crystal, symmetry, case, functional, remark, result
neutral Al atom interacting with a neutral Br atom in vacuum, -, "lowest electronic state found, head-on collision, vs. center-of-mass energy", scalar-relativistic LDA, not checked against measurements, internuclear separation at closest approach for E = 1000 eV 0.4875 angstrom; internuclear separation at closest approach for E = 3000 eV 0.320 angstrom
cubic Y2O3, "Ia-3, No. 206", "oxygen divacancy, charge -1, spin 1/2, about C2 symmetry, nucleus: Y with 6 O at 2.24 to 2.38 Å, 3.95 Å from the atom with the most spin, mean of 2 alike", HSE06 hybrid DFT, -, net unpaired spin inside the atomic Voronoi polyhedron 0.053 electrons; l = 0 projected spin population in the atom's PAW sphere 0.001 electrons; net p-electron spin within the atom's projector augmented-wave sphere 0.008 electrons; N_d↑ − N_d↓ in the atom's PAW sphere 0.026 electrons; atomic f spin population ρ_f (PAW sphere) 0.002 electrons
ScAl7N8, "Cm, No. 8", "Fe replacing Al, atomically ordered alloy, substitution at the 2a Wyckoff site, 4 neighbouring N atoms, average site–N distance 1.91 Å", DD-RSH-CAM, this method missed its lab check on levels, free-to-bound emission linewidth at 300 K (hole capture in charge state -1) 0.63 eV
"AlN(0001) fully covered by NH2 and NH3 in a 3:1 ratio, one per top Al site", -, "reaction N-H* + Hf(MeCp)2Me2 → N-Hf(MeCp)2Me* + CH4 (with that N pulled off the surface in the product's settled form, so that the unit has no bond to the surface; Hf(MeCp)2Me2 = dimethylbis(methylcyclopentadienyl)hafnium), A = 1.00 nm² per cell", optB88-vdW//r2SCAN+rVV10, "not checked against measurements; a product has no bond to the surface, and might desorb; the polar slab has an unscreened field", "reaction energy from the separated reactants to the adsorbed products -0.44 eV; reaction energy from the separated reactants to the separated products -0.12 eV; E(separated products) − E(separated reactants), with the surface annealed -0.37 eV; gaseous product desorption energy 0.32 eV"
non-crystalline Al2O3 with 7.2 surface OH groups per square nanometer, -, "reaction Mo(cht)(CO)3 → Mo(cht)(CO)2* + CO (Mo(cht)(CO)3 = tricarbonyl(cycloheptatriene)molybdenum) at a full inhibitor layer of acetylacetone (enol) (bound by Hacac + OH* → C5H7O2* + H2O; 3.6 per nm²), 10 Pa gas pressure, 1.11 nm² cell", transition-state theory on rev-vdW-DF2//r2SCAN+rVV10, "not checked against measurements; a surface atom is drawn up, over an unknown barrier; an unconfirmed saddle; one patch of a glass that a learned potential made; the slab has a lower form; with estimated vibrations", log10(k/s⁻¹) from the adsorbed state at 250 °C -14.4
WSi2, "I4/mmm, No. 139", off-center Cl on the W site, r2SCAN meta-GGA, not checked against measurements, "formation energy relative to the most stable Cl site in the extreme W-rich limit, where a native defect has zero formation energy 5.79 eV; formation energy relative to the most stable Cl site in the extreme Si-rich limit, where a native defect has zero formation energy 0.00 eV; relative formation energy of Cl (most stable site = 0) at chemical potentials midway between the two limits 1.66 eV"
conversion of Al(iPr2AMD)(CH3)2* to Al(CH3)2* and iPr2AMD* on NiAl(110) with both Al and Ni in the terminating layer, -, "iPr-amd: N,N'-diisopropylacetamidinate", rev-vdW-DF2, this method puts whole depositions too far uphill, Δ_rE for separately adsorbed species -0.24 eV
one Mg atom filling a monovacancy 2.1 Å beneath the Mo(110) surface, -, -, r2SCAN+rVV10 on rescaled rev-vdW-DF2 geometries, the same calculation in rev-vdW-DF2 missed its lab check on pure metals, "ΔE_sub (Mg from Mg(s), Mo to Mo(s)) 0.96 eV; solute segregation energy (zero at the corresponding site 4.4 Å deep, negative where this site is more stable) 0.15 eV"